With DFT-PBEsol, we obtain for CuPSe (Pnma) a density of states N(E) averaged over approximately E_F ± 0.4 eV of 0.215 states/eV per atom. Calculations on La2CuAuZn4Ge2 (Amm2, No. 38) with DFT-r2SCAN yield a density of states N(E) averaged over approximately E_F ± 0.4 eV of 0.373 states/eV per atom, a maximum zone-centre phonon frequency ω_max of the modelled cell of 237.8 cm⁻¹ and an energy of mixing ΔE_mix (reference states: LaAuZn2Ge and LaCuZn2Ge, both in space group I4mm) of -2.911 meV/atom. Calculations on Ni2Cu (P-3m1, No. 164) with mBEEF yield a density of states N(E) averaged over approximately E_F ± 0.4 eV of 0.916 states/eV per atom, a spin polarisation of the electronic states near the Fermi level of -65.43 % and a maximum atom-resolved spin moment of 0.717 μ_B. Calculations on Y2In2Se (C2/m, No. 12) with DFT (LDA) yield a density of states N(E) averaged over approximately E_F ± 0.4 eV of 0.288 states/eV per atom. With DFT-r2SCAN, we obtain for TiSi5Mo2Ru4 (I4/mmm, No. 139) a density of states N(E) averaged over approximately E_F ± 0.4 eV of 0.480 states/eV per atom, a maximum zone-centre phonon frequency ω_max of the modelled cell of 409.2 cm⁻¹ and an energy of mixing ΔE_mix (reference states: Ti3MoRu2 and Si3MoRu2, both in space group P4/mmm) of -85.55 meV/atom. Calculations on WMo5C6 (P-6m2, No. 187) with optB88-vdW yield a density of states N(E) averaged over approximately E_F ± 0.4 eV of 0.228 states/eV per atom. With r2SCAN+SOC, we obtain for Nb4VCrC2N4 (Cm, No. 8) (+1.5% biaxial strain parallel to (100)) a density of states N(E) averaged over approximately E_F ± 0.4 eV of 0.378 states/eV per atom, a strain energy of 9.681 meV/atom and a mean in-plane stress σ_∥ (positive = tensile) of 9.983 GPa. Calculations on Ta2V2WRu (P4mm) with rMS-RPBEl yield a density of states N(E) averaged over approximately E_F ± 0.4 eV of 0.664 states/eV per atom and an energy of mixing ΔE_mix (reference states: Ta4WRu and V4WRu, both in space group P4/mmm) of 18.52 meV/atom.